## bare Mo(110), O atom (bonded to N, and to Mo of the surface) of intact adsorbed Co(CO)3(NO), coverage 0.89 per nm²
RPBE ΔSCF on r2SCAN+rVV10 geometries results
remark: not checked against measurements
ΔBE(O 1s) vs. O bonded to N in Co(CO)3(NO)(g) (adsorbate-free surface work function Φ added): -5.07 eV

## silicon (100) surface (2×1) whose dimers each carry one hydrogen atom and one OH group, with all the groups on the same side of the row, Si atom (bonded to 2 Cl, and to O of the surface) of intact adsorbed SiCl2, at a coverage of 0.85/nm²
HSE06 ΔSCF on r2SCAN+rVV10 geometries results
remark: its lab check passed, but had no case like this; the surface is metastable, as it has a lower form; at best metastable, as a reacted form is lower
Si 2p3/2 binding energy (referenced to the vacuum level of the adsorbate-free surface, calibrated to one measured line): 106.44 eV
Si 2p3/2 BE shift from the substrate signal: 2.75 eV

## c-BAs, Cl_As defect, [defect] = 1×10²⁰ cm⁻³, q = +2, ignoring scattering from mobile carriers
HSE06 (partly with r2SCAN force constants) + T-matrix and Boltzmann transport results
remark: the same calculation in r2SCAN missed its lab check on dopants that give free carriers; from a small supercell, whose images affect the defect strongly; rough, as an atom is too loosely held to be harmonic
decrease in the lattice contribution to the thermal conductivity at room temperature: 94 %
increase in thermal resistivity at room temperature: 9.5 m K/kW

## Ru(CH3NC(CH3)NCH2) adsorbed on Al/Ru-terminated RuAl(110)
optB88-vdW//rev-vdW-DF2 results
remark: the same calculation in rev-vdW-DF2 missed its lab check
energy of formation from Ru(s), CH4(g), NH3(g) and H2(g): 4.35 eV

## monolayer-H-terminated 4H-SiC(000-1), one H per surface C atom, after adsorbing 4.1 HF per nm², lateral cell area of 0.98 nm²
r2SCAN+rVV10 results
remark: a rebuilt layer, which a real surface needn't reach; on the hexagonally stacked one of this polytype's two terraces; this method missed its lab check on level shifts
valence band maximum of the slab's upper half relative to vacuum: -5.38 eV
local LUMO energy in the slab's upper half (vacuum level as zero): -2.46 eV

## a-InGaO (In:Ga = 1:2), Ga atom (bonded to 5 O; to 6 O without the defect; 3.60 Å from the defect) at interstitial H (charge -1; as H on metal; nearest metals In at 1.7 Å, In at 2.3 Å, Ga at 3.0 Å, In at 3.1 Å and Ga at 3.1 Å)
HSE06 on r2SCAN geometries results
remark: such values missed their lab check; a learned potential made the glass; usually not the lowest form at this charge
quadrupole interaction constant C_Q of the ⁷¹Ga nucleus: 15.4 MHz

## amorphous 10:1:1 indium-gallium-zinc oxide, O atom (bonded to 4 In; 2.94 Å from the defect) at an O vacancy holding one H (charge +1; as H on metal; the missing O was bonded to 4 In; nearest metals In at 2.0 Å, In at 2.5 Å, In at 2.6 Å, In at 3.4 Å and In at 4.2 Å)
DFT (r2SCAN) results
remark: such values missed their lab check; a learned potential made the glass
C_Q (e²qQ/h) of ¹⁷O: -4.21 MHz
asymmetry ηQ of the quadrupole coupling tensor: 0.49

## fluorinated (-111)-oriented surface of monoclinic-phase HfO2 with fluorine at 18.3 atoms per square nanometre, one impact of a neutral 50 eV Ar atom, incident 75° off normal, on a line 1.62 Å from F 0.6 Å above the top and 1.93 Å from F 1.8 Å above the top, slab at 0 K, depth measured down from the highest host atom, negative above it
r2SCAN molecular dynamics results
remark: one trajectory, not a mean
increase in potential energy at t = 0.8 fs: -0.02 eV
increase in potential energy at t = 5 fs: -0.01 eV
increase in potential energy at t = 9.2 fs: 0.00 eV
increase in potential energy at t = 13.4 fs: -0.02 eV
increase in potential energy at t = 17.6 fs: -0.02 eV
increase in potential energy at t = 21.7 fs: 0.08 eV